{"formula": "clean Si(001)-2x1 with its in-plane lattice constant changed by −1.5%", "case": "reaction Si2H6(g) → Si2H5* + H* (dissociative adsorption) at the two atoms of one dimer (bare Si and bare Si), surface cell area 2.29 nm²", "xc": "r2SCAN+rVV10", "remark": "this method missed its lab check on barriers", "activation barrier (from the adsorbed state) [eV]": 0.18, "transition-state energy (relative to the separated reactants) [eV]": -0.45, "reverse barrier [eV]": 2.06, "overall barrier (largest rise from any state to a later one) [eV]": 0.18}